AgP15 [P-1, #2] by HSE06 with spin–orbit coupling → S_undoped(900 K) 63 μV K⁻¹